Computed values

r2SCAN run on Ti2NbZn3 in P4/mmm, (110) surface, 4.0 Å film finished: calculated bandgap = 0.00 eV
HISS run on Na2Nb2Se3S in P3m1, (11-20) surface, 8.7 Å film finished: calculated bandgap = 0.96 eV
HSE06 run on NbNiAl2 in #123, (110) face, film thickness 10.1 Å finished: calculated bandgap = 0.00 eV
HSE06 run on Mg3S2Se in Cc finished: calculated bandgap = 4.07 eV
PBEsol+DMFT run on Fe2Ni3Cu in #123, (110) face, film thickness 3.5 Å finished: calculated bandgap = 0.00 eV
r²SCAN+rVV10+SOC run on BaAg3Sn in I4mm finished: calculated bandgap = 0.00 eV
PBEsol run on Ru3Ir2NiAl2, (110) surface slab, about 8 Å thick, orientation given in the ordered crystal's axes, with gallium in place of the outermost aluminum finished: calculated bandgap = 0.00 eV
optB86b-vdW run on TiPtSe4 in C2/m, sheet, 3 layers finished: calculated bandgap = 0.48 eV
HSE06 run on SrTa2O6, (010) surface slab, approximately 8 Å thick, indexed in the unit cell of the ordered structure finished: calculated bandgap = 5.31 eV
WC run on ordered Cd0.2Zn0.8O in #82, (100) face, film thickness 3.7 Å finished: calculated bandgap = 1.36 eV
r2SCAN run on TaNb2Mo3 in #38, (010) face, film thickness 8.0 Å finished: calculated bandgap = 0.00 eV
PBEsol run on ScHfAu4 in #123 finished: calculated bandgap = 0.00 eV
HSE06@PBE run on Pb4STe3 in C2/m finished: calculated bandgap = 1.04 eV
rVV10 run on V2O5 in #14, atomically thin sheet, 2-layer finished: calculated bandgap = 2.34 eV; vs experimental value: bulk V2O5 (Pmmn): band gap 2.23 eV
WC run on Ir2ZnAl in #225, (110) face, film thickness 6.3 Å finished: calculated bandgap = 0.00 eV
LDA run on A15 Cr, (001) face, film thickness 6.2 Å finished: calculated bandgap = 0.00 eV; vs experimental value: bulk Cr (phase not stated): band gap 0 eV (metallic, no gap)
HSE06 run on NaRaIrH6 in F-43m, (110) surface, 8.4 Å film (remark: doubtful: the cells may differ in a second way, such as a distortion that only some of them made, so their differences needn't come from the stated change) finished: calculated bandgap = 4.02 eV
HSE06 run on Ru2NiAl3 in #123, (110) face, film thickness 8.4 Å finished: calculated bandgap = 0.00 eV
TASK run on ilmenite-type CuVO3 in #148 finished: calculated bandgap = 0.72 eV
HSE06 run on Li2CdSiTe3Se in #8 finished: calculated bandgap = 2.02 eV
r²SCAN+D4 run on GaSiP in Cm finished: calculated bandgap = 1.23 eV
r2SCAN run on V3Al in #123, (110) face, film thickness 4.3 Å finished: calculated bandgap = 0.00 eV; vs experimental value: bulk V3Al (A15, Pm-3n): band gap 0 eV (a metal, no gap)
PBEsol run on Y2Ni2Sn, (010) surface slab, thickness: approx. 11 Å finished: calculated bandgap = 0.00 eV
PBEsol+DMFT run on Fe4Co8InGa3 in #221 finished: calculated bandgap = 0.00 eV